First-principles data

Compound & Symmetry & System & Method & Remark & Isotropic hyperfine coupling constant of ¹⁷⁷Hf [MHz] & ¹⁷⁷Hf dipolar HFC A$_{dip}$ (A∥ = A$_{iso}$ + 2A_dip) [MHz] \\
\hline
tetragonal HfSiO$_4$ (hafnium silicate) & I4$_1$/amd & complex formed by a Hf monovacancy and a H interstitial, charge 0, spin 1/2, about C1 symmetry, nucleus: Hf with 8 O at 1.99 to 2.40 Å, 2.4 Å from the atom with the most spin & DD-PBE0 on HSE06 geometries & this charge is never the stable one; the isotropic part lacks core polarization & -10.4 & -0.45 \\
monoclinic ordered Hf$_{0.5}$Zr$_{0.5}$O$_2$ & Pc & F incorporated on the O sublattice, polar orthorhombic phase, Hf and Zr in alternate (001) planes, charge 0, spin 1/2, on the O site with 1 Hf and 2 Zr at a mean 2.11 Å, about C1 symmetry, nucleus: Hf with 7 O at 2.06 to 2.23 Å, 3.38 Å from the atom with the most spin & r2SCAN on HSE06 geometries & hardly checked against measurements for such a metal; the isotropic part lacks core polarization & 23.9 & -0.82 \\
monoclinic hafnium oxide & - & complex formed by F incorporated on the O sublattice and a F interstitial, charge -1, spin 1/2, on the O site with 3 Hf at a mean 2.08 Å, about C1 symmetry, nucleus: Hf with 7 O at 2.05 to 2.26 Å, 3.42 Å from the atom with the most spin & DD-PBE0 on HSE06 geometries & hardly checked against measurements for such a metal; the orbital term is left out, and may be large; the isotropic part lacks core polarization & 22.3 & -0.57 \\